crystal & system & method & remark & min. Ru-I distance (centre to ligand) [Å] & longest centre–ligand distance r$_{max}$(Ru–I) [Å] & smallest angle between two Ru–I bonds at the same Ru atom [deg] & largest I–Ru–I bond angle [deg] \\
\hline
gaseous RuI3⁺ & quintet, cation of: ruthenium triiodide & ωB97X-D3(BJ) & a ground state's spin is unsure & 2.422 & 2.459 & 107 & 146 \\